Task: estimate the HSE06 hybrid DFT result for a (010)-oriented orthorhombic TiMoAl2 surface (Imm2, No. 44) (12.6 Å film).
Answer: density of states within about 0.2 eV of the Fermi level 0.486 states/eV per atom

Q: What does GGA-PBEsol give for orthorhombic In2Ga3P3S3 (Pmm2, No. 25)?
A: The bulk modulus is 47 GPa.

Q: What does GGA-PBEsol give for Co_Sc^0 (12-fold site) in hexagonal Sc2Co12P7 (P-6, No. 174) (42-atom cell) (remark: doubtful: the average over energy may be far from the value at the Fermi level itself, and can even change the other way)?
A: The density of states within about 0.4 eV of the Fermi level is 0.766 states/eV per atom and the spin polarisation near the Fermi level is -0.51 %.

Q: What does GGA-PBEsol give for B_i^0 in rhombohedral Nb2Mo3 (R-3m, No. 166) (35-atom cell, Nb-rich)?
A: The formation energy is 1.3 eV.

Q: What does TPSS give for Sn_As in monoclinic Bi3AsS3 (P21/m, No. 11) (1 in 4) (remark: doubtful: it includes the strain energy of another functional's geometry)?
A: The substitution energy is 1.3 eV.

Q: What does r²SCAN+D3(BJ)-ATM give for Sr2LuNbO6 double perovskite?
A: The calculated widest gap near the Fermi level is 3.627 eV and the calculated gap between filled and empty levels is 3.627 eV.

Task: estimate the r²SCAN+D3(BJ) result for C_N (site 1 of 2) in orthorhombic CoN2O2I (Pnma, No. 62) (1 in 16).
Answer: lattice constant a 10.34 Å, lattice constant b 3.861 Å, lattice constant c 12.52 Å, mean distance from the doped site to its nearest neighbour 1.143 Å and change in volume per atom 0.920 %

Q: What does r2SCAN meta-GGA give for B_Hg in cinnabar-type HgSe (1 in 12)?
A: The substitution energy is 1.9 eV.

Q: What does r2SCAN meta-GGA give for a (110)-oriented tetragonal Sr3CaS4 surface (P4/mmm, No. 123) (5.9 Å film)?
A: The ionization potential is 4.8 eV.

Task: estimate the GGA-PBEsol result for Re_Ir in L10 NbIr (1 in 16).
Answer: density of states within about 0.4 eV of the Fermi level 0.858 states/eV per atom

Task: estimate the N12 result for Ir_Al (site 2 of 3) in hexagonal MoAl5 (P6322, No. 182) (1 in 40) (remark: doubtful: it includes the strain energy of another functional's geometry).
Answer: substitution energy -0.1 eV

Q: What does HSE06 hybrid DFT give for V_Te^0 (site 1 of 6) in a sheet of BiIn2SbTe6 (20-atom cell)?
A: The calculated widest gap near the Fermi level is 1.121 eV and the calculated gap between filled and empty levels is 1.121 eV.

Q: What does r2SCAN meta-GGA give for Mg substituting for Si in BaSi2 (P4332) (1 in 16)?
A: The lattice constant a is 6.794 Å, the mean distance from the doped site to its 3 nearest neighbours is 2.610 Å and the change in volume per atom is 2.403 %.

Q: What does TASK give for a (110)-oriented cubic TaNbWRu surface (F-43m, No. 216) (4.5 Å film)?
A: The density of states within about 0.2 eV of the Fermi level is 0.981 states/eV per atom.

Task: estimate the HSE06 hybrid DFT result for a (110)-oriented orthorhombic Ce2Si7 surface (Cmmm, No. 65) (17.1 Å film).
Answer: density of states within about 0.2 eV of the Fermi level 0.505 states/eV per atom

Q: What does GGA-PBEsol give for monoclinic TiMoSi4 (C2/m, No. 12)?
A: The density of states within about 0.4 eV of the Fermi level is 0.487 states/eV per atom.

Task: estimate the GGA-PBEsol result for La_i^0 in monoclinic La2Zn5Sn (P21/m, No. 11) (32-atom cell).
Answer: density of states within about 0.4 eV of the Fermi level 0.461 states/eV per atom

Q: What does GGA-PBEsol give for tetragonal ScMnRuSi2 (I-4m2, No. 119)?
A: The net magnetic moment is 0.5 μB per atom.

Q: What does BLYP give for a (010)-oriented R-Nb2O5 surface (9.6 Å film)?
A: The calculated smallest direct gap is 2.119 eV.
In the lab, bulk Nb2O5 (orthorhombic, Pbam) shows a band gap of 3.5 eV.

Q: What does GGA-PBEsol give for orthorhombic BaCaCdPAs (Cmc21, No. 36)?
A: The mean electron effective mass is 0.33 electron masses.

Q: What does HISS give for Fe substituting for Si in SiWO5 (C2/c) (1 in 4)?
A: The calculated widest gap near the Fermi level is 2.214 eV, the calculated gap between filled and empty levels is 2.214 eV, the net spin moment of the cell is 4 μB and the largest spin moment on one atom is 3.339 μB.

Task: estimate the r2SCAN meta-GGA result for Si_O (site 1 of 2) in rhombohedral BaNi4O8 (R-3m, No. 166) (1 in 16) (remark: doubtful: a label or description may not fit the structure that was computed).
Answer: substitution energy -3.2 eV

Q: What does r²SCAN+SOC give for orthorhombic Hf3GaN (Cmcm, No. 63)?
A: The density of states within about 0.4 eV of the Fermi level is 0.469 states/eV per atom.

Task: estimate the rev-vdW-DF2 result for monoclinic Hf2Sn3S9Se (Cm, No. 8).
Answer: formation energy -0.9 eV per atom

Task: estimate the GGA-PBEsol result for a (10-10)-oriented hexagonal TiIrPt surface (P63/mmc, No. 194) (11.3 Å film).
Answer: calculated band gap 0.0 eV

Q: What does rev-vdW-DF2 give for orthorhombic In2GaPBi2 (F222, No. 22)?
A: The density of states within about 0.4 eV of the Fermi level is 0.166 states/eV per atom.

Q: What does r2SCAN meta-GGA give for a (100)-oriented monoclinic Ir3Zn7 surface (C2/m, No. 12) (6.7 Å film)?
A: The mean distance to the nearest neighbour is 2.532 Å, the distance between the film's outermost nuclei is 5.486 Å and the shortest distance between two atoms is 2.403 Å.

Task: estimate the MACE-MPA-0+D3(BJ) (machine-learned potential) result for monoclinic LiTlCl4 (C2/m, No. 12).
Answer: shear modulus (Hill average) 8.65 GPa, Young's modulus (Hill average) 21.68 GPa and Poisson's ratio (Hill average) 0.253

Q: What does MACE-MPA-0 (machine-learned potential) give for tetragonal Mg2Sc3Ag (P4/mmm, No. 123)?
A: The elastic constant C44 is 45.59 GPa and the Poisson's ratio (Hill average) is 0.273.

Task: estimate the r2SCAN meta-GGA result for V_Ga^0 (site 1 of 3) in trigonal GaBAs2 (P3m1, No. 156) (48-atom cell, from the pure elements) (remark: doubtful).
Answer: formation energy 1.9 eV

Task: estimate the BEEF-vdW result for trigonal Hf3Ti2S2Se8 (P3m1, No. 156).
Answer: calculated gap between filled and empty levels 0.000 eV

Q: What does MGGAC give for V_Al^0 in orthorhombic Ca5Ag2Al (Fmmm, No. 69) (32-atom cell)?
A: The density of states within about 0.4 eV of the Fermi level is 0.628 states/eV per atom.